When a surface Co atom (bonded to 7 Si, and to Sn of the adsorbate; 0.4 Å below the adsorbate-free surface's top heavy atom) beside reacted Sn(NMe2)4 (split into C6H18N3Sn (on Co and Si) and C2H6N (on Si)) on adsorbate-free (111) surface of CoSi₂ with Si/Co/Si as its top three atomic layers (adsorbed at an areal density of 0.91/nm²) is calculated with RPBE ΔSCF on r2SCAN+rVV10 geometries (remark: its lab check passed, but had no case like this; other products may be lower), the Co 2p3/2 binding energy shift relative to the substrate peak is -0.22 eV.